Computed values

Q: What does r2SCAN give for Sr2AlBiO6 (I4/m)?
A: The conduction-band effective mass is 0.38 m_e.

Q: What does SevenNet-0 (machine-learned potential) give for Cu5SnSi (P4/mmm)?
A: The arithmetic mean of the Voigt and Reuss shear moduli is 18.19 GPa, the E_VRH is 51.60 GPa, the elastic modulus C11 is 144.3 GPa, the elastic modulus C12 is 82.52 GPa, the elastic modulus C13 is 94.13 GPa and the elastic modulus C33 is 119.0 GPa.

Task: estimate the PBEsol result for Ba2TlTaO6 (Fm-3m) (-1.6% uniaxial strain along [001]) (remark: without LO-TO splitting).
Answer: ω_max(Γ) 812 cm-1

Task: estimate the LDA result for Ba3MgO (Pm-3m).
Answer: polycrystalline Poisson's ratio ν (Hill average) 0.336, longitudinal wave velocity of the polycrystalline aggregate 3.401 km s⁻¹, aggregate shear-wave velocity V_S 1.691 km s⁻¹ and θ_D from elastic constants 178.6 K

Task: estimate the r2SCAN result for ZrSnSe4 (P2/m).
Answer: density of states within about 0.2 eV of the Fermi energy 0.165 states/eV per atom

Task: estimate the r2SCAN result for CaAgCuSi2 (F222).
Answer: volume 17.6 A^3/atom

Task: estimate the r2SCAN result for BaEu4Na (P4/mmm).
Answer: volume 46.0 A^3/atom

Q: What does PBEsol give for WPt (Pmma)?
A: The mean Fermi speed is 4.020 10⁵ m/s, the arithmetic mean of the Voigt and Reuss shear moduli is 164.3 GPa, the E_VRH is 422.8 GPa, the polycrystalline Poisson's ratio ν (Hill average) is 0.287, the longitudinal wave velocity of the polycrystalline aggregate is 5.128 km s⁻¹ and the aggregate shear-wave velocity V_S is 2.805 km s⁻¹.

Task: estimate the PBEsol result for MoCuNi2 (Pmm2).
Answer: lowest zone-center optical phonon frequency (negative if imaginary) 95.89 cm-1, total EPC strength λ 0.665 and average distance an electron travels between collisions at room temperature 2.958 nm

Q: What does PET-OMAD-S (machine-learned potential) give for RbLiHgSe2 (I-4m2)?
A: The bulk modulus B is 24 GPa.

Q: What does PET-OMat-S (machine-learned potential) give for SrIBr (Pnma)?
A: The E_f is -2.05 eV/atom.

Q: What does PBEsol give for AlTlSb2 (I-42d) (remark: without LO-TO splitting)?
A: The ω_max(Γ) is 304 cm-1.

Task: estimate the PBEsol result for Ba3PtN (Pm-3m).
Answer: E_f -0.38 eV/atom

Task: estimate the r2SCAN result for ordered GaP0.4As0.6 (C2) (on the lattice of In5P2As3).
Answer: lowest zone-center optical phonon frequency (negative if imaginary) 91.32 cm-1

Task: estimate the PBEsol result for scheelite LuNbO4 (I41/a).
Answer: static ε_r 23.1
Experiment gives LuNbO4 (C2/c) a static permittivity of 17.4 (ceramic, microwave frequency (GHz)).

Q: What does mBEEF give for SrPd2P4 (I4/mmm)?
A: The density of states within about 0.2 eV of the Fermi energy is 0.153 states/eV per atom.

Task: estimate the HSE06 result for RhAl3 (P63/mmc).
Answer: bulk modulus B 150 GPa

Q: What does HISS+SOC give for LiNaHgF6 (P312) (remark: doubtful)?
A: The theoretical bandgap energy is 1.21 eV.

Task: estimate the LDA result for BaZnGa2Si (I-4m2).
Answer: E_f -0.35 eV/atom

Task: estimate the r2SCAN+D4 result for Rb4AuI2Cl (P2/m).
Answer: relative permittivity ε_r (electronic contribution, averaged over directions) 2.804 and n_avg (long-wavelength limit, mean over directions) 1.675

Task: estimate the LDA result for NiAs-type ScTe (P63/mmc).
Answer: volume 23.7 A^3/atom

Q: What does r2SCAN+SOC give for BaIrAs2 (R-3m)?
A: The E_f is -0.79 eV/atom.

Task: estimate the vdW-DF-C09 result for Ti6O (P-31m) (+2% biaxial strain in the (11-20) plane).
Answer: density of states within about 0.2 eV of the Fermi energy 0.812 states/eV per atom, strain energy 8.525 meV atom⁻¹ and average in-plane stress (tensile positive) 4.355 GPa

Q: What does SevenNet-0 (machine-learned potential) give for TaAuAl (P-62m)?
A: The bulk modulus B is 144 GPa.